First-principles data

La2Au3Al4Ge [P-4m2] by DFT (r2SCAN) => absorptive part ε2 of the interband dielectric function averaged from 800 to 2500 nm 33